{"compound": "scission of the Si-N bond of Si(NHSiH3)(NH2)2-NH2 (a Si3N4 model cluster) by H2F3⁻ in aqueous solution", "system": "plus 3 explicit H2O, etchant conc. 1 M, proceeding associatively", "method": "ωB97M-V/C-PCM//B3LYP-D4", "remark": "this method missed its lab check; ωB97M-V's Si-N barriers are far below those from measured etch rates", "activation free energy at 25 °C (largest rise from the reactants or any earlier minimum) [kJ mol⁻¹]": 34.9, "lg(k/s⁻¹) per bond from Eyring theory at 25 °C and c(etchant) = 1 mol/L": 6.7}
{"compound": "WSi2", "space_group": "I4/mmm", "system": "Os migration by the vacancy mechanism, on W's site, paired with a vacancy of W", "method": "PBEsol on r²SCAN geometries", "remark": "not checked against measurements; an upper bound; activation energies built on it missed their lab check", "activation energy for migration within the (001) plane [eV]": 6.85, "upper bound on the 3D migration barrier [eV]": 8.82, "peak energy of the highest impurity–vacancy exchange step, measured from the most strongly bound impurity–vacancy pair [eV]": 5.61}
{"compound": "hydroxylated (0001) slab of hexagonal La2O3 (OH coverage: 10.0 nm⁻²)", "system": "surface O atom (bonded to H and 2 La, and to C of the adsorbate; 0.3 Å above the adsorbate-free surface's top heavy atom) beside intact adsorbed acetic acid, surface coverage 0.83 nm⁻²", "method": "r²SCAN on r²SCAN+rVV10 geometries", "remark": "one of several forms of this termination; the surface is metastable, as it has a lower form; at best metastable, as a reacted form is lower; a bond of the surface opens", "O Bader charge (ground state) [e]": -1.18}
{"compound": "step CH3CH2OH* → CH3CH2O* + H* on p-cymene-precovered Ru(0001) (0.6 p-cymene/nm²)", "system": "1.59 nm² cell, cymene: p-cymene", "method": "harmonic transition-state theory on optB88-vdW//rev-vdW-DF2", "remark": "the same calculation in rev-vdW-DF2 missed its lab check on clean surfaces' barriers; any barrier to entering the layer is left out", "log10 of the reactive sticking coefficient at 300 °C, neglecting site blocking by the layer": -0.3}
{"compound": "rearranged amorphous InGaZnO4 with OH, then modified by adding 6.9 HCl per nm²", "system": "recoil ejection of ZnCl2 from the surface, ZnCl2 launched as a whole along the outward normal, its Zn having 2 bonds to surface Cl and lying 2.13 Å below the outermost atom, 1.16 nm² surface cell, T = 0 K", "method": "RPBE on r²SCAN geometries", "remark": "not checked against measurements; a learned potential made the glass", "unrelaxed removal energy of neutral ZnCl2 (all atoms fixed) [eV]": 2.05}
{"compound": "ML GaSe/ML Al2Se3 vdW heterostructure (Al2Se3 in the polar α-In2Se3 phase)", "system": "1×1 cell on a 1×1 polar layer, mismatch taken up by the polar layer, as its dipole flips from pointing away from GaSe to pointing at it", "method": "HSE06-D3(BJ) on r²SCAN+rVV10 geometries", "remark": "not checked against measurements", "area-normalised change in total energy [meV/Å²]": 1.05, "change in electrostatic potential difference (top vacuum minus bottom vacuum) [V]": 3.868}
{"compound": "PtAl2", "space_group": "Fm-3m", "system": "Fe on Pt's site", "method": "optB86b-vdW on r²SCAN geometries", "remark": "not checked against measurements", "Fe impurity formation energy, referenced to bulk Fe and bulk Pt [eV]": 2.54}
{"compound": "N-adatom-decorated InN(0001)-(2×2) covered with H apart from the reacting site", "system": "reaction SiH3* + H* → SiH4(g) (recombinative desorption) at an adatom and the nearest rest atom (N-SiH3 and In-H), 1.30 nm² supercell", "method": "r²SCAN+rVV10", "remark": "this method missed its lab check on barriers; a structure isn't fully relaxed; the reference surface relaxed to a lower form", "ΔE‡_overall, largest rise from any state to a subsequent one, desorption step included [eV]": 3.22}
{"compound": "surface reaction Al(CH3CH(CH2)CH3)2(ads) + TiI4(ads) → Al(CH3CH(CH2)CH3)2I(ads) + TiI3(ads) on Al-terminated Al3Ti(110)", "method": "r²SCAN+rVV10//rev-vdW-DF2", "remark": "this method puts whole depositions too far uphill; may include the slab's own magnetism", "reaction energy with each species adsorbed separately [eV]": 0.05}
{"compound": "the reaction N2H4* → 2 NH2* on Ir(211) precovered with 1.6 (MeCp) per nm²", "system": "1.82 nm² cell", "method": "r²SCAN+rVV10//rev-vdW-DF2", "remark": "not checked against measurements", "reaction energy with each species adsorbed separately [eV]": -2.64}
{"compound": "amorphous Ga2O3", "system": "O atom (bonded to 3 Ga; 3.22 Å from the defect) at an O vacancy (charge +2; the missing O was bonded to 3 Ga; nearest metals Ga at 1.9 Å, Ga at 2.2 Å, Ga at 2.9 Å, Ga at 3.0 Å and Ga at 3.2 Å)", "method": "HSE06 on r²SCAN geometries", "remark": "such values missed their lab check; a learned potential made the glass; includes a lasting rearrangement of the glass", "electric quadrupole coupling constant C_Q of the O-17 nucleus [MHz]": 6.39}
{"compound": "clean wurtzite ZnO(10-10) surface", "system": "etch step NF3(g) → F (on 1 Zn) + F (on 2 Zn) + NF (on 1 O), with the surface's Zn-O formed, and Zn-O parted (NF3 breaking its N-F bond), cell area 1.34 nm²", "method": "r²SCAN+rVV10", "dipole change Δμ per cell along the outward surface normal (adsorbed-product state minus starting surface) [e Å]": -0.50}
{"compound": "atomic N adsorbed on Pt(111), with a quarter layer of O in fcc hollows (2×2)", "system": "coverage 0.94 per nm², reacted: NO (with O from the surface, on Pt)", "method": "vdW-DF2", "remark": "not checked against measurements; other products may be lower", "E_ads for reactive adsorption from the gas phase (negative if exothermic) [eV]": -4.36}
{"compound": "zircon-type hafnium silicate", "system": "B-on-Si substitution paired with a La-on-Hf substitution (BSi–LaHf), charge -1, Cs symmetry, atom: the defect's B, with 4 O as neighbours", "method": "r2SCAN meta-GGA", "largest wavenumber from the one-atom partial Hessian (rest of the lattice frozen) [cm^-1]": 870, "Einstein wavenumber along the intermediate principal axis (all other atoms fixed) [cm^-1]": 794, "Einstein wavenumber along the softest principal axis (all other atoms fixed) [cm^-1]": 671}
{"compound": "initially clean Cu(110) with 11.2 Cl atoms added per nm²", "system": "recoil ejection of Cu from the surface, kick along the outward normal to Cu, 3 Cu-Cu and 3 Cu-Cl bonds to the surface, 0.84 Å below the highest atom, 0.72 nm² cell at 0 K", "method": "r²SCAN molecular dynamics", "remark": "this method missed its lab check on differences between elements' cohesive energies", "threshold recoil energy at which the Cu leaves as CuCl [eV]": 4.73}
{"compound": "the reactant complex of the gas-phase protolysis RuF5 + (CH3)3CNH2 → Ru((CH3)3CNH)F4 + HF", "system": "quartet", "method": "ωB97X-D3(BJ)", "H-F internuclear distance for the bond formed in going from reactants to products [Å]": 2.49, "MBO of the H–F bond that forms in the reaction": 0.00}
{"compound": "nickel monoaluminide (NiAl)", "space_group": "Pm-3m", "system": "K diffusion via vacancies, on the Al sublattice, in a pair with one Al vacancy", "method": "PBEsol on r²SCAN geometries", "remark": "not checked against measurements; activation energies built on it missed their lab check", "3D migration barrier [eV]": 2.52, "peak energy of the highest impurity–vacancy exchange step, measured from the most strongly bound impurity–vacancy pair [eV]": 2.52}
{"compound": "*SiICH2CHCH2 decomposition to *CH2CHCH2 + *SiI over the Ni/Si-terminated (010) facet of NiSi (lattice constants b < a < c)", "method": "harmonic transition-state theory on RPBE//rev-vdW-DF2", "remark": "the saddle has no imaginary mode on a rigid slab; the barrier may be too low, as DFT didn't follow the whole path", "lg(k_fwd/s⁻¹) at 200 °C": 4.4, "lg(k_fwd/s⁻¹) at 300 °C": 5.9, "lg(k_fwd/s⁻¹) at 400 °C": 7.0, "log10(k_rev/s⁻¹) at 300 °C, per site at unit coverages": 4.1}
{"compound": "a-InZnO (In:Zn = 1:1)", "system": "O atom (bonded to 3 In and 1 Zn; 3.50 Å from the defect) at an O vacancy holding one H (charge +1; as H on metal; the missing O was bonded to 3 In and 1 Zn; nearest metals Zn at 1.8 Å, In at 2.2 Å, In at 2.3 Å, In at 2.8 Å and In at 2.9 Å)", "method": "LAK on r²SCAN geometries", "remark": "such values missed their lab check; a learned potential made the glass", "electric quadrupole coupling constant C_Q of the O-17 nucleus [MHz]": 2.91}
{"compound": "aqueous conversion of [VF(OH)3(H2O)]⁻ (trigonal bipyramidal, triplet) to [VF(OH)3]⁻ (tetrahedral, triplet)", "system": "balanced with H2O(l)", "method": "ωB97M-V/SMD//B3LYP-D4 with no outer waters", "remark": "not checked against measurements", "standard-state Gibbs free energy change (25 °C) [kJ mol⁻¹]": 17.3}
{"compound": "the gas-phase oxidative addition Rh(hfac)(CO) + HCl → RhH(hfac)Cl(CO)", "system": "hfac: hexafluoroacetylacetonate", "method": "r²SCAN-D4//ωB97X-D3(BJ)", "remark": "the same calculation in ωB97M-V missed its lab check on activation energies", "H(TS) − ΣH(isolated starting reactants) at 298 K for step 2 of 2 on the singlet path [kJ mol⁻¹]": -103.2}
{"compound": "gas-phase dissociation BCl2(iPr-amd)⁺ → BCl(iPr-amd)⁺ + Cl", "system": "iPr-amd: N,N'-diisopropylacetamidinato", "method": "ωB97M-V//ωB97X-D3(BJ)", "remark": "not checked against measurements", "0 K dissociation energy [eV]": 1.62}
{"compound": "gas-phase ion-pair formation e⁻ + Hf(OMe)4(py) → Hf(OMe)4⁻ + pyridine⁺ + e⁻", "system": "py: pyridine", "method": "r²SCAN-D4//ωB97X-D3(BJ)", "remark": "not checked against measurements", "thermodynamic threshold (T = 0 K) [eV]": 10.10}
{"compound": "scandium nitride (ScN)", "space_group": "Fm-3m", "system": "(211) surface, 15.6 Å thick slab, stepped cleavage, 6.36 × 7.79 Å surface cell, Sc atom 0.92 Å below the topmost atom", "method": "r2SCAN meta-GGA", "remark": "may depend on the slab's thickness", "Bader charge [e]": 1.75, "shortest scandium-nitrogen distance [Å]": 1.988}